Computed values

CdI2-type hafnium disulfide (pressure: 6 GPa) was studied in PBEsol on HSE06 bands + spin-orbit coupling (remark: doubtful), where its μ_e along c at 300 K equals 20.58 cm2/V·s.